DFT results

When rhombohedral Pt3Pb2TeS in R3m (-1.5% [0001] uniaxial strain) is calculated with DFT-PBE, the energy relative to the unstrained cell is 0.729 meV/atom and the uniaxial stress, positive in tension is -0.786 GPa. We ran DFT (LDA) on Al2AsSb in R3m (+2% biaxial strain in the (11-20) plane) and found that its energy relative to the unstrained cell is 8.336 meV/atom and its mean in-plane stress, positive in tension is 2.557 GPa.